## rhombohedral perovskite LaAlO3, substitutional calcium impurity at the lanthanum site adjacent to a vacancy on the aluminum sublattice
HSE results
remark: the host may rearrange around Ca_La–v_Al(+1); a lower state of Ca_La–v_Al(+1) may be missing; the host may rearrange around v_Al(+2); a lower state of v_Al(+2) may be missing; a level of Ca_La–v_Al may be missing
pairing energy (energy cost of separating the pair) for p-type limit, EF = Ev: 1.05 eV

## monoclinic Ga2O3, substitutional germanium impurity at the gallium site adjacent to a vacancy on the oxygen sublattice
HSE results
pairing energy (energy cost of separating the pair) for Ge_Ga⁺ + V_O⁰ + 2 e⁻ → (Ge_Ga-V_O)⁻: 0.45 eV

## θ-Al2O3, substitutional silicon impurity at the aluminum site adjacent to a vacancy on the oxygen sublattice
HSE results
remark: Si_Al–v_O(+3) is lower with its parts further apart
pairing energy (energy cost of separating the pair) for Si_Al⁺ + V_O²⁺ → (Si_Al-V_O)³⁺: -1.13 eV